Formula & Symmetry & System & Functional & Remark & Result \\
\hline
adsorbate-free Ru(0001) against non-crystalline Si3N4 with 4.3 NH2 and 4.3 NH per square nanometre & - & initial uptake of bis(ethylcyclopentadienyl)ruthenium after the inhibitor iodoethane (100 Pa; a full layer wherever it stays), precursor partial pressure 10 Pa & transition-state theory on r2SCAN+rVV10 (no better than guessing on published processes) & this method missed its lab check on sticking probabilities; first steps on ideal surfaces, not a film's selectivity; one patch of a glass that a learned potential made; the slab has a lower form; this approach missed its lab check on selectivity; uptake on Ru(0001) is rough; uptake on Si3N4 is rough & log10 of the Ru(0001)/Si3N4 uptake rate ratio at 150 °C 17.4; log10 of the Ru(0001)/Si3N4 uptake rate ratio at 250 °C 14.0; log10 of the Ru(0001)/Si3N4 uptake rate ratio at 350 °C 11.8 \\
(10-10) 180° domain wall in R3c LiNbO3 & - & X domain wall under a biaxial strain of +1% normal to the polar axis & PBEsol & - & DW width 2ξ from tanh fit 2.2 Å \\
gaseous SiCl3(OMe) & - & name: trichloro(methoxy)silane & ωB97M-V//ωB97X-D3(BJ) & - & contribution of chlorine 3p atomic orbitals to the molecular orbital holding the excess electron in the relaxed anion 38 %; contribution of silicon 3s atomic orbitals to the molecular orbital holding the excess electron in the relaxed anion 29 %; contribution of silicon 3p atomic orbitals to the molecular orbital holding the excess electron in the relaxed anion 24 %; share of the attached electron's orbital in the relaxed anion not accounted for by the isolated atoms' occupied shells 5 %; √⟨r²⟩ of the excess-electron orbital at the anion's equilibrium structure 2.1 Å \\
Ni2Ta9S6 & P-62m & r2SCAN structure & LAK + Boltzmann transport with a constant mean free path & not checked against measurements & orbital contribution to the transverse MR ratio (3-axis avg., B·λ = 100 T·nm) 3.2 %; orbital contribution to the transverse MR ratio (3-axis avg., B·λ = 1000 T·nm) 69 %; orbital magnetoresistance with field parallel to current (average of three axes, B times mean free path = 100 T nm) 1.3 %; orbital magnetoresistance with field parallel to current (average of three axes, B times mean free path = 1000 T nm) 16 % \\